Simulation summary

Crystal; Space group; Case; Theory; Remark; Result
La2ScAg3; P4/mmm; -; hybrid DFT (HSE06); -; computed energy gap 0.00 eV
MoN2F4; P-1, no. 2; at 2 GPa; hybrid DFT (HSE06); -; magnetic moment 0.29 μB per atom
RuGa2Al6; P-62m, no. 189; -; DFT (r2SCAN); -; volume 15.8 Å3/atom
ordered Ge0.125Si0.875; Cm, no. 8; -; GW (G₀W₀@r2SCAN); -; computed energy gap 1.19 eV
KNaIn2I4; P2/m; -; DFT (LDA); -; formation energy from the elements -1.25 eV/atom
Ca2ZnSn; P4/mmm; -; DFT (PBEsol); without LO-TO splitting; maximum zone-center phonon frequency (no LO-TO splitting) 212 cm⁻¹
MgLaAgSi2; I-4m2; -; hybrid DFT (HSE06); -; computed energy gap 0.00 eV
HgAlSI; P3m1, no. 156; -; rVV10; -; elastic Debye temperature θ_D 158.7 K